First-principles data

| crystal | space group | method | zero-point renormalization of the band gap at fixed lattice parameters (r2SCAN phonons) [meV] | band gap renormalization at room temperature (fixed lattice, r2SCAN phonons) [meV] |
|---|---|---|---|---|
| KBO2 | R-3c | r2SCAN's harmonic phonons | -615 | -806 |